Y3GaN (space group Pm-3m)
functional: DFT-PBEsol
elastic shear modulus: 71 GPa
elastic modulus: 171 GPa

trigonal yttrium oxide sulfide
functional: DFT-r2SCAN
calculated density: 4.89 g/cm3
energy relative to competing phases: -105 meV atom⁻¹
cohesion energy: 6.89 eV per atom
expt.: density 4.9 g/cm³ (Tb-activated phosphor)